According to r²SCAN, monoclinic sodium antimony disulfide (NaSbS₂) (space group Cc) has a minimum eigenvalue of the hole effective-mass tensor of 0.49 m_0, a highest hole effective mass in any crystal direction of 1.49 m_0, a density of states effective mass of holes m_dh of 1.58 m_0, a vertical energy spacing from the valence band edge to the next band below of 0.48 eV, a smallest separation ΔE_min to the next band for near-edge hole states of 0.35 eV and a splitting between the spin-up and spin-down valence band maxima of 0.00 eV.